Relaxed structures from a DFT study of Mo(acac)3 adsorbed on Mo(110) precovered with 4.6 CH3 per nm²

They can include metastable forms and reference structures, such as a clean host or a free molecule. Learned potentials proposed many of the starting structures, and made any amorphous part.

A slab (C8H24Mo100), relaxed in rev-vdW-DF2 with the first 50 atoms held:
132
Lattice="13.6343 0 0 -4.5448 12.8545 0 0 0 22.5" pbc="T T F"
Mo 0 0 6
Mo 2.727 0 6
Mo 5.454 0 6
Mo 8.181 0 6
Mo 10.907 0 6
Mo -0.909 2.571 6
Mo 1.818 2.571 6
Mo 4.545 2.571 6
Mo 7.272 2.571 6
Mo 9.998 2.571 6
Mo -1.818 5.142 6
Mo 0.909 5.142 6
Mo 3.636 5.142 6
Mo 6.363 5.142 6
Mo 9.089 5.142 6
Mo -2.727 7.713 6
Mo 0 7.713 6
Mo 2.727 7.713 6
Mo 5.454 7.713 6
Mo 8.181 7.713 6
Mo -3.636 10.284 6
Mo -0.909 10.284 6
Mo 1.818 10.284 6
Mo 4.545 10.284 6
Mo 7.272 10.284 6
Mo 0.909 1.286 8.226
Mo 3.636 1.286 8.226
Mo 6.363 1.286 8.226
Mo 9.089 1.286 8.226
Mo 11.816 1.286 8.226
Mo 0 3.856 8.226
Mo 2.727 3.856 8.226
Mo 5.454 3.856 8.226
Mo 8.181 3.856 8.226
Mo 10.907 3.856 8.226
Mo -0.909 6.427 8.226
Mo 1.818 6.427 8.226
Mo 4.545 6.427 8.226
Mo 7.272 6.427 8.226
Mo 9.999 6.427 8.226
Mo -1.818 8.998 8.226
Mo 0.909 8.998 8.226
Mo 3.636 8.998 8.226
Mo 6.363 8.998 8.226
Mo 9.089 8.998 8.226
Mo -2.727 11.569 8.226
Mo 0 11.569 8.226
Mo 2.727 11.569 8.226
Mo 5.454 11.569 8.226
Mo 8.181 11.569 8.226
Mo 7.269 2.591 10.441
Mo 9.092 5.122 10.441
Mo -0.909 10.284 10.44
Mo 4.562 10.28 10.434
Mo 7.255 10.287 10.434
Mo -0.001 0.009 10.46
Mo 5.448 0 10.454
Mo -0.897 2.586 10.457
Mo 1.827 2.579 10.456
Mo 4.552 2.572 10.46
Mo 9.991 2.559 10.451
Mo 0.899 5.134 10.456
Mo 3.623 5.127 10.457
Mo 11.809 5.141 10.46
Mo 6.37 5.154 10.452
Mo -2.721 7.713 10.454
Mo 0.008 7.73 10.453
Mo 2.728 7.704 10.46
Mo 5.449 7.716 10.46
Mo 8.178 7.717 10.47
Mo -3.637 10.286 10.467
Mo 1.819 10.282 10.467
Mo -1.826 12.837 10.453
Mo 3.638 12.85 10.47
Mo 6.367 12.851 10.46
Mo 6.411 1.213 12.627
Mo 0.83 1.268 12.631
Mo 3.623 1.343 12.591
Mo 9.078 1.311 12.616
Mo 11.754 1.279 12.604
Mo 0.017 3.812 12.636
Mo 5.458 3.787 12.623
Mo 2.71 3.9 12.636
Mo 8.181 3.856 12.594
Mo 10.903 3.926 12.623
Mo -0.896 6.369 12.591
Mo 1.897 6.445 12.631
Mo 4.607 6.434 12.604
Mo 7.284 6.402 12.616
Mo 9.951 6.5 12.627
Mo -1.815 8.938 12.624
Mo 0.862 8.986 12.618
Mo 3.555 9.027 12.613
Mo 6.316 8.995 12.631
Mo 9.079 9.012 12.606
Mo 8.261 11.54 12.613
Mo -2.679 11.581 12.618
Mo -0.002 11.629 12.624
Mo 2.737 11.556 12.606
Mo 5.5 11.572 12.631
C 10.277 0.444 14.362
C 3.93 3.011 14.358
C -1.204 4.702 14.358
C 6.084 7.269 14.362
C 2.09 8.165 14.368
C 10.269 8.171 14.376
C -3.908 12.402 14.368
C 1.547 12.396 14.376
H 0.646 0.617 14.737
H 11.261 0.846 14.743
H 3.847 1.951 14.735
H -1.12 5.761 14.736
H 5.1 6.867 14.743
H 2.08 7.096 14.737
H 6.118 8.336 14.731
H -2.361 8.562 14.722
H 3.065 8.588 14.748
H 0.542 12.006 14.722
H 8.751 11.979 14.748
H 5.699 12.231 14.731
H 6.135 0.598 14.769
H 4.92 3.38 14.751
H 11.442 4.332 14.752
H 10.226 7.115 14.768
H 3.161 3.581 14.933
H -0.434 4.132 14.932
H 9.504 0.98 14.959
H 6.857 6.733 14.959
H 1.302 8.679 14.966
H 9.521 8.731 14.982
H 2.295 11.836 14.982
H -3.12 11.888 14.966

A slab (C8H24Mo100), relaxed in rev-vdW-DF2 with the first 50 atoms held:
132
Lattice="13.6343 0 0 -4.5448 12.8545 0 0 0 22.5" pbc="T T F"
Mo 0 0 6
Mo 2.727 0 6
Mo 5.454 0 6
Mo 8.181 0 6
Mo 10.907 0 6
Mo -0.909 2.571 6
Mo 1.818 2.571 6
Mo 4.545 2.571 6
Mo 7.272 2.571 6
Mo 9.998 2.571 6
Mo -1.818 5.142 6
Mo 0.909 5.142 6
Mo 3.636 5.142 6
Mo 6.363 5.142 6
Mo 9.089 5.142 6
Mo -2.727 7.713 6
Mo 0 7.713 6
Mo 2.727 7.713 6
Mo 5.454 7.713 6
Mo 8.181 7.713 6
Mo -3.636 10.284 6
Mo -0.909 10.284 6
Mo 1.818 10.284 6
Mo 4.545 10.284 6
Mo 7.272 10.284 6
Mo 0.909 1.286 8.226
Mo 3.636 1.286 8.226
Mo 6.363 1.286 8.226
Mo 9.089 1.286 8.226
Mo 11.816 1.286 8.226
Mo 0 3.856 8.226
Mo 2.727 3.856 8.226
Mo 5.454 3.856 8.226
Mo 8.181 3.856 8.226
Mo 10.907 3.856 8.226
Mo -0.909 6.427 8.226
Mo 1.818 6.427 8.226
Mo 4.545 6.427 8.226
Mo 7.272 6.427 8.226
Mo 9.999 6.427 8.226
Mo -1.818 8.998 8.226
Mo 0.909 8.998 8.226
Mo 3.636 8.998 8.226
Mo 6.363 8.998 8.226
Mo 9.089 8.998 8.226
Mo -2.727 11.569 8.226
Mo 0 11.569 8.226
Mo 2.727 11.569 8.226
Mo 5.454 11.569 8.226
Mo 8.181 11.569 8.226
Mo -0.91 10.281 10.44
Mo 4.564 10.289 10.444
Mo 7.263 10.291 10.433
Mo 3.633 12.835 10.448
Mo 0.003 0.001 10.453
Mo -0.907 2.585 10.472
Mo 1.826 2.579 10.452
Mo 4.553 2.573 10.456
Mo 7.283 2.585 10.453
Mo 9.991 2.568 10.452
Mo 0.9 5.135 10.454
Mo 3.624 5.127 10.452
Mo 9.096 5.118 10.461
Mo 11.813 5.144 10.46
Mo 6.371 5.156 10.451
Mo -2.724 7.711 10.455
Mo 0.007 7.734 10.451
Mo 2.728 7.707 10.46
Mo 5.448 7.718 10.457
Mo 8.178 7.718 10.469
Mo 1.818 10.281 10.472
Mo 9.994 10.287 10.472
Mo -1.827 12.837 10.453
Mo 0.902 12.853 10.455
Mo 6.36 12.851 10.46
Mo 6.377 1.215 12.594
Mo 0.859 1.269 12.634
Mo 3.618 1.347 12.598
Mo 9.142 1.313 12.622
Mo 11.808 1.287 12.556
Mo 0.025 3.822 12.64
Mo 5.463 3.779 12.62
Mo 2.706 3.902 12.634
Mo 8.146 3.852 12.632
Mo -0.907 6.371 12.587
Mo 1.902 6.447 12.615
Mo 4.609 6.432 12.603
Mo 7.284 6.409 12.615
Mo 9.962 6.494 12.621
Mo -1.827 8.944 12.625
Mo 0.853 8.994 12.623
Mo 3.547 9.026 12.619
Mo 6.323 8.981 12.629
Mo 9.073 9.018 12.607
Mo -2.684 11.584 12.615
Mo 0.001 11.619 12.624
Mo 2.757 11.563 12.621
Mo 5.473 11.561 12.595
Mo 8.205 11.578 12.631
Mo 10.915 3.891 12.682
C 9.231 2.909 14.407
C 3.922 3.017 14.358
C -1.07 4.793 14.401
C 6.08 7.275 14.363
C 2.087 8.153 14.365
C 10.259 8.18 14.378
C -3.911 12.402 14.365
C 1.553 12.412 14.371
H 0.662 0.611 14.745
H 6.139 0.621 14.745
H 9.129 1.832 14.74
H 3.839 1.96 14.742
H 4.914 3.388 14.745
H -0.927 5.875 14.708
H 5.1 6.863 14.744
H 2.067 7.085 14.732
H 10.217 7.114 14.749
H 6.108 8.339 14.739
H -2.371 8.562 14.731
H 0.554 12.024 14.73
H 3.052 8.572 14.767
H 8.745 11.995 14.752
H 10.142 3.261 14.929
H 8.371 3.438 14.897
H 3.154 3.591 14.931
H -0.245 4.245 14.92
H 11.631 4.489 14.917
H 1.285 8.671 14.943
H -3.124 11.869 14.949
H 6.86 6.74 14.953
H 9.513 8.725 15
H 2.31 11.867 14.98

A slab (C8H24Mo100), relaxed in rev-vdW-DF2 with the first 50 atoms held:
132
Lattice="13.6343 0 0 -4.5448 12.8545 0 0 0 22.5" pbc="T T F"
Mo 0 0 6
Mo 2.727 0 6
Mo 5.454 0 6
Mo 8.181 0 6
Mo 10.907 0 6
Mo -0.909 2.571 6
Mo 1.818 2.571 6
Mo 4.545 2.571 6
Mo 7.272 2.571 6
Mo 9.998 2.571 6
Mo -1.818 5.142 6
Mo 0.909 5.142 6
Mo 3.636 5.142 6
Mo 6.363 5.142 6
Mo 9.089 5.142 6
Mo -2.727 7.713 6
Mo 0 7.713 6
Mo 2.727 7.713 6
Mo 5.454 7.713 6
Mo 8.181 7.713 6
Mo -3.636 10.284 6
Mo -0.909 10.284 6
Mo 1.818 10.284 6
Mo 4.545 10.284 6
Mo 7.272 10.284 6
Mo 0.909 1.286 8.226
Mo 3.636 1.286 8.226
Mo 6.363 1.286 8.226
Mo 9.089 1.286 8.226
Mo 11.816 1.286 8.226
Mo 0 3.856 8.226
Mo 2.727 3.856 8.226
Mo 5.454 3.856 8.226
Mo 8.181 3.856 8.226
Mo 10.907 3.856 8.226
Mo -0.909 6.427 8.226
Mo 1.818 6.427 8.226
Mo 4.545 6.427 8.226
Mo 7.272 6.427 8.226
Mo 9.999 6.427 8.226
Mo -1.818 8.998 8.226
Mo 0.909 8.998 8.226
Mo 3.636 8.998 8.226
Mo 6.363 8.998 8.226
Mo 9.089 8.998 8.226
Mo -2.727 11.569 8.226
Mo 0 11.569 8.226
Mo 2.727 11.569 8.226
Mo 5.454 11.569 8.226
Mo 8.181 11.569 8.226
Mo 1.818 2.579 10.441
Mo 3.612 5.134 10.44
Mo 9.102 5.127 10.428
Mo -0.91 10.284 10.437
Mo 4.562 10.282 10.434
Mo 7.254 10.287 10.433
Mo -0.003 0.006 10.455
Mo 8.175 -0.001 10.479
Mo -0.895 2.583 10.46
Mo 4.554 2.571 10.472
Mo 7.266 2.577 10.456
Mo 9.987 2.565 10.456
Mo 0.9 5.132 10.456
Mo 6.363 5.143 10.466
Mo 11.813 5.138 10.463
Mo -2.718 7.712 10.453
Mo 0.009 7.728 10.456
Mo 2.728 7.706 10.461
Mo 5.447 7.718 10.455
Mo 8.18 7.716 10.463
Mo -3.635 10.287 10.465
Mo 1.819 10.283 10.47
Mo -1.82 12.852 10.466
Mo 0.913 12.851 10.458
Mo 6.367 12.851 10.458
Mo 0.844 1.261 12.646
Mo 3.596 1.333 12.561
Mo 9.108 1.278 12.61
Mo 11.774 1.272 12.598
Mo 0.026 3.817 12.635
Mo 8.189 3.822 12.632
Mo 2.724 3.878 12.599
Mo 5.441 3.856 12.619
Mo 10.894 3.924 12.624
Mo -0.896 6.364 12.594
Mo 1.895 6.441 12.629
Mo 4.625 6.413 12.623
Mo 7.292 6.431 12.589
Mo 9.954 6.492 12.62
Mo -1.819 8.939 12.631
Mo 0.859 8.976 12.611
Mo 3.56 9.023 12.607
Mo 6.309 8.999 12.63
Mo 9.086 9.011 12.6
Mo 8.263 11.537 12.614
Mo -2.684 11.572 12.618
Mo -0.003 11.626 12.621
Mo 2.731 11.572 12.605
Mo 5.5 11.571 12.632
Mo 6.375 1.278 12.697
C 10.294 0.445 14.37
C 6.676 3.199 14.417
C -1.195 4.699 14.36
C 6.098 7.277 14.363
C 2.094 8.157 14.364
C 10.263 8.165 14.375
C 1.51 12.259 14.408
C -3.907 12.393 14.375
H 11.29 0.848 14.721
H 7.665 3.665 14.722
H 11.447 4.324 14.743
H -1.12 5.757 14.743
H 2.089 7.091 14.739
H 10.215 7.099 14.748
H 6.13 8.349 14.724
H -2.361 8.541 14.722
H 3.069 8.586 14.739
H 0.52 11.788 14.705
H 8.749 11.974 14.749
H 5.731 12.231 14.737
H 0.657 0.604 14.752
H 5.119 6.876 14.755
H 6.039 0.385 14.928
H 6.681 2.214 14.928
H 5.903 3.809 14.945
H -0.429 4.132 14.94
H 2.28 11.647 14.936
H 9.541 0.975 14.996
H 6.879 6.754 14.96
H 1.307 8.669 14.962
H 9.527 8.715 15.001
H -3.124 11.87 14.971

A slab (C8H24Mo100), relaxed in rev-vdW-DF2 with the first 50 atoms held:
132
Lattice="13.6343 0 0 -4.5448 12.8545 0 0 0 22.5" pbc="T T F"
Mo 0 0 6
Mo 2.727 0 6
Mo 5.454 0 6
Mo 8.181 0 6
Mo 10.907 0 6
Mo -0.909 2.571 6
Mo 1.818 2.571 6
Mo 4.545 2.571 6
Mo 7.272 2.571 6
Mo 9.998 2.571 6
Mo -1.818 5.142 6
Mo 0.909 5.142 6
Mo 3.636 5.142 6
Mo 6.363 5.142 6
Mo 9.089 5.142 6
Mo -2.727 7.713 6
Mo 0 7.713 6
Mo 2.727 7.713 6
Mo 5.454 7.713 6
Mo 8.181 7.713 6
Mo -3.636 10.284 6
Mo -0.909 10.284 6
Mo 1.818 10.284 6
Mo 4.545 10.284 6
Mo 7.272 10.284 6
Mo 0.909 1.286 8.226
Mo 3.636 1.286 8.226
Mo 6.363 1.286 8.226
Mo 9.089 1.286 8.226
Mo 11.816 1.286 8.226
Mo 0 3.856 8.226
Mo 2.727 3.856 8.226
Mo 5.454 3.856 8.226
Mo 8.181 3.856 8.226
Mo 10.907 3.856 8.226
Mo -0.909 6.427 8.226
Mo 1.818 6.427 8.226
Mo 4.545 6.427 8.226
Mo 7.272 6.427 8.226
Mo 9.999 6.427 8.226
Mo -1.818 8.998 8.226
Mo 0.909 8.998 8.226
Mo 3.636 8.998 8.226
Mo 6.363 8.998 8.226
Mo 9.089 8.998 8.226
Mo -2.727 11.569 8.226
Mo 0 11.569 8.226
Mo 2.727 11.569 8.226
Mo 5.454 11.569 8.226
Mo 8.181 11.569 8.226
Mo -0.907 2.597 10.44
Mo 6.359 5.152 10.435
Mo 5.472 7.715 10.448
Mo -3.615 10.28 10.428
Mo 4.533 10.281 10.45
Mo 3.644 12.838 10.433
Mo 2.721 0.001 10.459
Mo 5.452 0.003 10.48
Mo 10.901 0.001 10.455
Mo 1.818 2.547 10.46
Mo 4.542 2.568 10.46
Mo 7.273 2.566 10.466
Mo 10.006 2.572 10.458
Mo 0.922 5.141 10.46
Mo 3.646 5.136 10.454
Mo 9.076 5.13 10.454
Mo -1.81 5.155 10.452
Mo -2.728 7.719 10.462
Mo -0.009 7.704 10.46
Mo 2.726 7.705 10.465
Mo 8.187 7.707 10.456
Mo -0.905 10.292 10.461
Mo 1.811 10.281 10.452
Mo 7.271 10.284 10.466
Mo -4.544 12.852 10.466
Mo 11.858 1.214 12.614
Mo 0.912 1.299 12.611
Mo 6.365 1.272 12.613
Mo 9.044 1.345 12.613
Mo -0.038 3.845 12.59
Mo 5.47 3.806 12.602
Mo 10.912 3.782 12.631
Mo 2.694 3.911 12.606
Mo 8.188 3.905 12.613
Mo -0.881 6.403 12.628
Mo 4.517 6.373 12.623
Mo 7.316 6.443 12.629
Mo 10.059 6.433 12.596
Mo 1.793 6.472 12.642
Mo -1.883 8.986 12.62
Mo 0.973 8.998 12.621
Mo 3.701 8.973 12.562
Mo 6.339 8.987 12.615
Mo 9.005 9.022 12.618
Mo 0.023 11.542 12.605
Mo 2.74 11.546 12.634
Mo 8.191 11.545 12.592
Mo -2.68 11.565 12.63
Mo 5.446 11.618 12.637
Mo 3.643 1.3 12.693
C 1.951 0.354 14.408
C 5.313 2.213 14.417
C 9.373 3.013 14.364
C 3.009 5.598 14.375
C -2.11 7.265 14.356
C 7.543 8.157 14.376
C 1.206 10.715 14.365
C 6.997 12.402 14.359
H 11.602 0.604 14.749
H 9.294 1.947 14.732
H 5.445 3.302 14.711
H 10.374 3.372 14.745
H 2.939 4.534 14.743
H 10.549 6.854 14.745
H 7.518 7.082 14.727
H -2.073 8.326 14.738
H 1.179 9.64 14.72
H 2.196 11.102 14.745
H 6.001 12.019 14.734
H -2.713 12.123 14.717
H 4.006 5.97 14.751
H 8.53 8.556 14.751
H 2.876 0.674 14.929
H 1.113 0.886 14.922
H 4.367 1.917 14.915
H -1.322 6.723 14.932
H 7.758 11.836 14.944
H 6.127 1.68 14.963
H 8.623 3.577 14.965
H 2.252 6.157 14.973
H 6.772 8.674 14.99
H 0.437 11.237 14.979

A slab (C23H45Mo101O6), relaxed in rev-vdW-DF2 with the first 50 atoms held:
175
Lattice="13.6343 0 0 -4.5448 12.8545 0 0 0 27.5" pbc="T T F"
Mo 0 0 6
Mo 2.727 0 6
Mo 5.454 0 6
Mo 8.181 0 6
Mo 10.907 0 6
Mo -0.909 2.571 6
Mo 1.818 2.571 6
Mo 4.545 2.571 6
Mo 7.272 2.571 6
Mo 9.998 2.571 6
Mo -1.818 5.142 6
Mo 0.909 5.142 6
Mo 3.636 5.142 6
Mo 6.363 5.142 6
Mo 9.089 5.142 6
Mo -2.727 7.713 6
Mo 0 7.713 6
Mo 2.727 7.713 6
Mo 5.454 7.713 6
Mo 8.181 7.713 6
Mo -3.636 10.284 6
Mo -0.909 10.284 6
Mo 1.818 10.284 6
Mo 4.545 10.284 6
Mo 7.272 10.284 6
Mo 0.909 1.286 8.226
Mo 3.636 1.286 8.226
Mo 6.363 1.286 8.226
Mo 9.089 1.286 8.226
Mo 11.816 1.286 8.226
Mo 0 3.856 8.226
Mo 2.727 3.856 8.226
Mo 5.454 3.856 8.226
Mo 8.181 3.856 8.226
Mo 10.907 3.856 8.226
Mo -0.909 6.427 8.226
Mo 1.818 6.427 8.226
Mo 4.545 6.427 8.226
Mo 7.272 6.427 8.226
Mo 9.999 6.427 8.226
Mo -1.818 8.998 8.226
Mo 0.909 8.998 8.226
Mo 3.636 8.998 8.226
Mo 6.363 8.998 8.226
Mo 9.089 8.998 8.226
Mo -2.727 11.569 8.226
Mo 0 11.569 8.226
Mo 2.727 11.569 8.226
Mo 5.454 11.569 8.226
Mo 8.181 11.569 8.226
Mo 2.708 0.03 10.444
Mo 1.821 2.598 10.442
Mo -1.793 5.12 10.439
Mo 0.929 5.136 10.431
Mo 0.011 7.727 10.436
Mo 5.457 7.695 10.442
Mo 8.168 7.714 10.432
Mo 1.793 10.312 10.434
Mo 7.256 10.252 10.436
Mo 0.899 12.849 10.448
Mo 9.075 12.842 10.438
Mo 8.191 0.002 10.468
Mo -0.901 2.547 10.482
Mo 4.534 2.575 10.458
Mo 7.267 2.559 10.451
Mo 10 2.558 10.468
Mo 3.643 5.143 10.463
Mo 6.374 5.136 10.488
Mo 9.1 5.137 10.457
Mo 2.724 7.719 10.454
Mo 10.896 7.729 10.46
Mo -0.908 10.288 10.467
Mo 4.528 10.297 10.454
Mo 9.977 10.289 10.474
Mo 6.393 12.84 10.461
Mo -0.919 6.395 12.516
Mo 3.628 8.992 12.523
Mo 0.017 11.585 12.547
Mo 0.922 1.301 12.634
Mo 9.139 1.3 12.572
Mo 6.4 1.378 12.582
Mo 5.446 3.935 12.617
Mo 10.966 3.883 12.601
Mo 7.345 6.371 12.623
Mo 10.022 6.439 12.559
Mo 1.822 6.473 12.585
Mo 6.335 8.892 12.574
Mo -1.846 9.011 12.63
Mo -2.734 11.607 12.64
Mo 5.362 11.553 12.615
Mo 3.673 1.321 12.654
Mo 11.832 1.265 12.746
Mo 2.679 3.845 12.698
Mo 0.036 3.865 12.691
Mo 8.213 3.888 12.739
Mo 4.56 6.399 12.698
Mo 0.943 8.974 12.717
Mo 9.073 8.951 12.729
Mo 8.049 11.459 12.661
Mo 2.761 11.565 12.728
C 11.304 5.665 14.295
C 4.785 8.296 14.324
C 7.872 1.984 14.355
H -1.007 8.732 14.441
H 4.282 0.73 14.512
C 0.982 10.914 14.459
C 2.475 2.129 14.579
C 5.038 5.21 14.609
C 8.072 5.206 14.645
H -1.31 6.026 14.616
C 1.439 7.671 14.607
H 5.799 8.71 14.597
C -3.015 9.823 14.602
Mo -4.394 12.637 14.648
H 6.902 1.48 14.665
O 1.202 1.554 14.667
H 11.275 4.621 14.7
H 7.83 6.31 14.737
H 1.858 6.612 14.651
O -2.848 11.223 14.71
C 4.146 11.557 14.668
H 8.677 1.354 14.8
O 0.062 3.926 14.777
H 5.269 4.112 14.76
H 4.059 8.976 14.814
H 5.268 11.622 14.789
H 7.894 2.924 14.928
H 10.592 6.255 14.912
H 4.714 7.356 14.89
H 0.959 9.894 14.888
O 7.831 11.139 14.907
H 0.066 11.42 14.852
H 1.837 11.418 14.945
O 12.193 1.113 15.005
C 2.404 3.536 15.046
H 9.064 5.125 15.107
H 4.07 5.358 15.104
C 9.344 9.25 15.059
C 3.567 1.295 15.218
H 10.375 2.802 15.191
H 5.807 5.739 15.18
H 0.516 7.596 15.205
H 2.182 8.221 15.206
C -1.818 9.096 15.173
H 3.778 12.431 15.225
H 7.355 4.72 15.321
C 8.139 9.903 15.314
H 3.871 10.668 15.253
C 1.173 4.13 15.404
H 9.429 8.276 15.549
H 3.244 3.832 15.675
H -2.108 8.193 15.727
H 3.112 0.492 15.82
H 4.243 1.908 15.832
H -1.261 9.78 15.83
C 11.874 1.625 16.166
C 10.682 2.53 16.212
H 6.198 9.744 16.26
H 7.216 8.267 16.413
C 7.22 9.366 16.375
H 0.319 5.756 16.549
C 1.086 4.976 16.647
H 9.835 2.024 16.705
O -4.048 12.545 16.73
H 10.906 3.44 16.789
H 2.051 5.431 16.907
H 7.598 9.739 17.346
C 12.538 1.351 17.369
H 0.79 4.311 17.479
C -0.054 0.444 17.613
H 12.153 1.888 18.237
C 0.497 0.296 19.008
H 1.566 0.562 19.008
H -4.113 12.098 19.322
H -0.028 0.924 19.738

A slab (C23H45Mo101O6), relaxed in rev-vdW-DF2 with the first 50 atoms held:
175
Lattice="13.6343 0 0 -4.5448 12.8545 0 0 0 27.5" pbc="T T F"
Mo 0 0 6
Mo 2.727 0 6
Mo 5.454 0 6
Mo 8.181 0 6
Mo 10.907 0 6
Mo -0.909 2.571 6
Mo 1.818 2.571 6
Mo 4.545 2.571 6
Mo 7.272 2.571 6
Mo 9.998 2.571 6
Mo -1.818 5.142 6
Mo 0.909 5.142 6
Mo 3.636 5.142 6
Mo 6.363 5.142 6
Mo 9.089 5.142 6
Mo -2.727 7.713 6
Mo 0 7.713 6
Mo 2.727 7.713 6
Mo 5.454 7.713 6
Mo 8.181 7.713 6
Mo -3.636 10.284 6
Mo -0.909 10.284 6
Mo 1.818 10.284 6
Mo 4.545 10.284 6
Mo 7.272 10.284 6
Mo 0.909 1.286 8.226
Mo 3.636 1.286 8.226
Mo 6.363 1.286 8.226
Mo 9.089 1.286 8.226
Mo 11.816 1.286 8.226
Mo 0 3.856 8.226
Mo 2.727 3.856 8.226
Mo 5.454 3.856 8.226
Mo 8.181 3.856 8.226
Mo 10.907 3.856 8.226
Mo -0.909 6.427 8.226
Mo 1.818 6.427 8.226
Mo 4.545 6.427 8.226
Mo 7.272 6.427 8.226
Mo 9.999 6.427 8.226
Mo -1.818 8.998 8.226
Mo 0.909 8.998 8.226
Mo 3.636 8.998 8.226
Mo 6.363 8.998 8.226
Mo 9.089 8.998 8.226
Mo -2.727 11.569 8.226
Mo 0 11.569 8.226
Mo 2.727 11.569 8.226
Mo 5.454 11.569 8.226
Mo 8.181 11.569 8.226
Mo 1.832 2.603 10.438
Mo 10.018 2.564 10.424
Mo 0.916 5.139 10.44
Mo -0.002 7.736 10.43
Mo 2.721 7.715 10.437
Mo 5.426 7.717 10.439
Mo 7.264 10.244 10.422
Mo -0.932 10.294 10.435
Mo 0.904 12.84 10.443
Mo 9.081 12.845 10.435
Mo 3.647 12.852 10.443
Mo 2.718 0.022 10.457
Mo -0.897 2.554 10.48
Mo 4.539 2.586 10.471
Mo 7.275 2.573 10.452
Mo -1.807 5.14 10.452
Mo 3.648 5.147 10.47
Mo 6.356 5.138 10.47
Mo 9.104 5.149 10.46
Mo 8.179 7.7 10.461
Mo 10.896 7.723 10.477
Mo 1.826 10.28 10.471
Mo 4.532 10.292 10.461
Mo 9.981 10.286 10.469
Mo 6.383 12.837 10.474
Mo -0.972 6.398 12.545
Mo 0.895 8.979 12.537
Mo 9.135 1.209 12.585
Mo 0.926 1.309 12.637
Mo 6.365 1.374 12.555
Mo 8.2 3.759 12.582
Mo 10.916 3.863 12.595
Mo 4.58 6.363 12.622
Mo 1.847 6.476 12.57
Mo 7.315 6.459 12.603
Mo -1.837 9.016 12.643
Mo 6.324 8.955 12.558
Mo 8.103 11.479 12.649
Mo -2.709 11.612 12.64
Mo 0.051 11.598 12.583
Mo 5.422 11.575 12.576
Mo 3.646 1.336 12.652
Mo 11.853 1.292 12.715
Mo 0.038 3.882 12.677
Mo 2.704 3.854 12.703
Mo 5.497 3.908 12.732
Mo 9.945 6.373 12.729
Mo 3.659 8.966 12.7
Mo 9.113 8.993 12.718
Mo 2.667 11.597 12.715
C 11.336 5.533 14.347
C 6.811 2.872 14.403
C 1.891 8.096 14.38
H 4.277 0.748 14.498
H -1.224 5.891 14.522
H -0.998 8.732 14.468
C 4.513 12.507 14.452
H 6.823 1.752 14.601
C 2.492 2.155 14.597
H 7.887 3.167 14.623
H 11.441 4.43 14.585
C 8.351 6.213 14.612
C 4.998 8.965 14.554
H 6.132 9.04 14.591
C -2.971 9.912 14.591
C 1.325 11.555 14.629
H 9.071 0.745 14.724
O 1.22 1.58 14.671
O 0.091 3.902 14.746
C 5.022 5.521 14.658
H 1.903 7.002 14.658
O -2.811 11.318 14.715
H 0.209 11.391 14.721
Mo -4.404 12.683 14.651
H 2.817 8.501 14.835
H 7.489 6.865 14.88
O 7.803 11.193 14.93
H 3.61 12.105 14.944
O 12.149 1.134 14.989
C 2.44 3.567 15.036
H 4.901 4.474 14.974
H 4.074 5.993 14.993
H 1.061 8.523 14.981
H 5.395 12.086 14.982
H 8.256 5.242 15.124
H 9.195 6.748 15.064
C 9.383 9.365 15.091
H 4.674 9.855 15.121
C 3.584 1.317 15.219
H 10.204 2.701 15.164
H 5.86 5.939 15.23
H 10.83 5.921 15.246
H 4.814 8.073 15.175
C -1.775 9.186 15.187
H 1.747 10.694 15.174
H 1.508 12.466 15.224
H 6.265 3.266 15.275
C 1.224 4.228 15.293
C 8.213 10.033 15.441
H 3.283 3.91 15.635
H 9.506 8.433 15.647
H 3.137 0.514 15.827
H 4.275 1.924 15.821
H -2.081 8.333 15.81
H -1.185 9.897 15.784
H 0.478 6.096 16.091
C 11.751 1.579 16.153
C 10.547 2.474 16.185
C 1.146 5.271 16.377
C 7.416 9.548 16.619
H 6.378 9.898 16.581
H 9.724 1.992 16.739
H 10.783 3.418 16.702
H 2.133 5.666 16.654
H 7.439 8.454 16.718
O -4.107 12.573 16.742
H 0.707 4.785 17.266
C 12.355 1.256 17.376
H 7.884 9.977 17.524
C 13.43 0.391 17.63
H 11.903 1.729 18.248
C 0.274 0.191 19.045
H 1.328 0.502 19.121
H 9.329 11.975 19.3
H 13.315 0.755 19.774
